DFT results

wurtzite aluminum nitride in #186, Pb-for-Al substitution, +1 charge state, 1 × 10²⁰ defects per cm³, excluding phonon scattering by free carriers / r²SCAN + T-matrix and Boltzmann transport (remark: this method missed its lab check on dopants that give free carriers) / mean phonon-defect scattering rate from the mass change alone (2 THz): 11 ns⁻¹ / mean phonon-defect scattering rate from the mass change alone (3 THz): 250 ns⁻¹ / mean phonon-defect scattering rate from the mass change alone (4 THz): 460 ns⁻¹ / mean phonon-defect scattering rate from the mass change alone (6 THz): 81 ns⁻¹ / mean phonon-defect scattering rate from the mass change alone (8 THz): 56 ns⁻¹ / mean phonon-defect scattering rate from the mass change alone (12 THz): 77 ns⁻¹